Calculated properties

| Compound | Space group | System | Method | Remark | Result |
|---|---|---|---|---|---|
| Si3N4(0001) (β phase, NH2: 6.0 nm⁻², NH: 6.0 nm⁻²) | - | O atom (in C6O6W; bonded to C, and to Si of the surface) of reacted W(CO)6 (turned into C6H2NO6W (with NH2 from the slab, on Si)), 0.67 nm⁻² coverage | HSE06 ΔSCF on r2SCAN+rVV10 geometries | its lab check passed, but had no case like this; other products may be lower | core-level O 1s binding energy (from the vacuum level of the adsorbate-free surface, calibrated to one measured line) 536.43 eV |
| wurtzite-structured ZnO(10-10) with no adsorbates | - | reaction WF6 → WF5* + F* (dissociative adsorption), slab model with a 1.34 nm² lateral cell | ωB97M-V//r2SCAN+rVV10 | r2SCAN+rVV10 missed its lab check on barriers | activation barrier (from the adsorbed state) 0.38 eV; transition-state energy (relative to the separated reactants) -1.88 eV; reverse barrier 0.15 eV |
| NH on Rh(111) in the presence of 6.0 nm⁻² of preadsorbed NH | - | slab area 1.01 × 10⁻¹⁴ cm² per cell | optB88-vdW//rev-vdW-DF2 | the same calculation in rev-vdW-DF2 missed its lab check on clean surfaces | formation energy (against NH3(g) and H2(g)) 0.44 eV; change in adsorption energy from the clean surface (positive if weaker) 0.68 eV |
| wurtzite GaN | P63mc | Si on Ga's site next to a vacancy of N, net spin 1 μB at charge +3 and 0 μB at charge +2, in a metastable form at charge +3 | r2SCAN + one-dimensional multiphonon theory with HSE06 coupling | one charge is never the lowest (negative U); the pair isn't bound at some charges; one charge would lose its carrier to a band; from an extrapolated curve; other routes probably dominate; such values missed their lab check badly, and real capture can be far faster | direct multiphonon capture cross-section at 300 K (electron capture at charge +3) 4e-23 cm² |
| PbF2 (bulk) | Fm-3m | etch reaction PbF2(s) + Hhfac(g) → PbF(hfac)(g) + HF(g) | HSE06-D3(BJ)//r2SCAN+rVV10 | only r2SCAN+rVV10 has a lab check's verdict | overall reaction energy per atom removed 1.96 eV |
| unsupported (001) nanosheet comprising 6 cationic layers of m-HfO2 (P21/c) | - | 2×1 cell, bare, doped with 1 Ti for Hf per 53 Å² cell, dopants in the second cation layer | r2SCAN on r2SCAN+rVV10 geometries | not checked against measurements | solution energy (taking up rutile TiO2 and giving off monoclinic HfO2) 0.122 eV per Ti; change on doping in the vacuum-level step (face near the dopants minus far face) 0.00 eV |
| Si | - | Au(Si) center, charge +1, spin 1, about Cs symmetry, nucleus: Si with 4 Si at 2.34 to 2.37 Å, 3.92 Å from the atom with the most spin | PBEsol on HSE06 geometries | the ground state is unsure; the isotropic part lacks core polarization | isotropic ²⁹Si hyperfine coupling a -5.22 MHz; axial ²⁹Si hyperfine coupling b (A∥ = a + 2b) -1.86 MHz |
| Ti | No. 194 | H diffusing interstitially | r2SCAN+rVV10 on rescaled r2SCAN geometries | the same calculation in r2SCAN missed its lab check on activation energies | migration barrier for diffusion in three dimensions (without zero-point energy) 0.57 eV; migration barrier for diffusion in three dimensions (with zero-point energy from r2SCAN) 0.59 eV |
| a Si dangling bond (backed by three Si) near the interface of HfO2/SiO2 on Si(001) | - | 0.6 Å into the Si from interface 4, the lower (001) face of Si against SiO2, total charge 0, reaction: Si• + H2 → Si-H + H | RPBE | one path at one site in one model; the released atom ends up bonded, not free; an end point may not be fully relaxed; more than one step, with one saddle converged; the same calculation in HSE06 missed its lab check | energy of the transition state relative to the neutral dangling bond alone and H2 in the gas 1.67 eV |
| ferroelectric orthorhombic HfO2 | - | Mn diffusing interstitially, path: the lowest for long-range travel along one line, charge 0 | HSE06 | a change of spin could lower the barrier; a rival form or path lies close; the supercell may bias an open shell's anisotropy; not checked against measurements | slope of the migration barrier with tensile biaxial strain in the (001) plane -172 meV/%; slope of the migration barrier with tensile strain under uniaxial stress along [100] -64 meV/% |
| amorphous In-Ga oxide (In:Ga = 1:1) | - | Ga atom (bonded to 4 O at 1.78 to 1.93 Å), defect-free, quenched sample 3 | r2SCAN with semicore states | such values missed their lab check; a learned potential made the glass; the sign means little, as η is near 1 | quadrupole coupling C_Q of ⁷¹Ga -23.0 MHz |
| low-density amorphous form of SiO2 | - | one HF molecule, static, min.-energy site, 1 cell, d(center–nearest atom) = 2.7 Å in pristine glass, min. contact d(H···O) = 1.76 Å | r2SCAN+rVV10 | the glass is a bond-switching model | harmonic wavenumber of the guest with the glass held still (highest mode) 3670 cm-1; harmonic wavenumber of the guest with the glass held still (2nd highest mode) 670 cm-1; harmonic wavenumber of the guest with the glass held still (3rd highest mode) 570 cm-1; harmonic wavenumber of the guest with the glass held still (4th highest mode) 170 cm-1; harmonic wavenumber of the guest with the glass held still (5th highest mode) 70 cm-1; harmonic wavenumber of the guest with the glass held still (6th highest mode) 50 cm-1 |
| clean (100)-oriented TiN surface | - | reaction [C2H3O2]* + MoO2Cl2 → Cl* + [C2H3O2]MoO2Cl* at a full inhibitor layer of acetic acid (bound by AcOH → C2H3O2* + ½ H2; 5.6 per nm²), 1.78 nm² of surface per supercell | rev-vdW-DF2//r2SCAN+rVV10 | not checked against measurements; in the adsorbed product the ligand only bridges to the surface | reaction energy (from the separated reactants to the adsorbed products) 0.20 eV |
| bixbyite In2O3 | - | Bi(In) center, 6-fold O-coordinated In site, mean distance 2.19 Å, total magnetic moment 0 μB for q = +2 and 1 μB for q = +1, metastable configuration for q = +2 | DD-r2SCAN | - | mass-weighted displacement ΔQ between the charge states (+2/+1) 1.64 amu^½ Å; largest displacement of an atom between the charge states (+2/+1) 0.13 Å |
| Cu | No. 225 | substitutional-interstitial Rh-C pair (Rh on the Cu site), separated by 3.09 Å, 3 host atoms adjacent to both, 6 Cu around C, 108-site supercell | r2SCAN | not checked against measurements; may not be converged with the k-mesh | binding energy (positive if they attract) -0.020 eV |
| β-Ga2O3 | - | Si(Ga) center, 4i Wyckoff site, 4 O neighbours, mean distance 1.85 Å | DD-RSH-CAM | this method missed its lab check | highest stable charge 1 e; lowest stable charge 0.00 e |